Simulation summary

With r²SCAN shifted to the HSE06 gap, we obtain for Ca₂LaNbO₆ [P2₁/c] a refractive index at long wavelengths of 2.03, an electronic permittivity of 4.12, a refractive index at 589 nm of 2.08, a birefringence at long wavelengths of 0.037, a birefringence at 589 nm of 0.040 and a Abbe number of 31. With r²SCAN+rVV10 shifted to the HSE06 gap, we obtain for KNpTe₂ [R3̄m] a refractive index at long wavelengths of 2.54, an electronic permittivity of 6.47, a refractive index at 589 nm of 3.12, a birefringence at long wavelengths of 0.401, a birefringence at 589 nm of 1.165 and an onset of direct absorption at 1 per μm of 1.74 eV. Calculations on FeVO4 [Imma] with r²SCAN+U shifted to the HSE06 gap yield a refractive index at long wavelengths of 2.48, an electronic permittivity of 6.15, a refractive index at 589 nm of 2.65, a birefringence at long wavelengths of 0.344, a birefringence at 589 nm of 0.446 and a Abbe number of 10. Calculations on LiRhSe₂ [P3̄m1] with r²SCAN shifted to the HSE06 gap yield a refractive index at long wavelengths of 3.63, an electronic permittivity of 13.2, a refractive index at 589 nm of 4.23, a birefringence at long wavelengths of 0.450, a birefringence at 589 nm of 1.554 and an onset of direct absorption at 1 per μm of 1.55 eV.